DFT results

Calculations on the reaction Hf(hfac)3* + F* → Hf vacancy + HfF(hfac)3(g) at a top Hf atom (originally bonded to 6 F) on amorphous-state HfOF2 (1.39 nm² supercell) with rev-vdW-DF2//r²SCAN+rVV10 (remark: not checked against measurements; a state may be metastable; crowded by its periodic images; one site of one small amorphous model) yield an energy to desorb the etch product of 1.71 eV.
With HSE06 on r²SCAN geometries, we obtain for an Mo atom dissolved interstitially in amorphous La2O3 (q = +1, midgap Fermi level, mean over the most stable site in each supercell) (remark: not checked against measurements; a learned potential made the glass; charge or spin leaves the guest in some cells; the glass settled further in some cells; this method may prefer other sites) an E_sol (ref. free Mo atom) of -3.08 eV.